Calculated properties

Al6As2PSb3 (Pm) | PET-OMat-S (machine-learned potential) | v_L (polycrystal): 5.239 km s⁻¹ | polycrystalline shear wave velocity: 2.975 km s⁻¹ | Debye temperature from elastic wave velocities: 331.4 K